Computed values

## ordered PdGe0.5Si0.5 [Pmc2_1], applied [001]–[100] shear of +1.8%
PBE+SOC results
calculated band gap E_g: 0.0 eV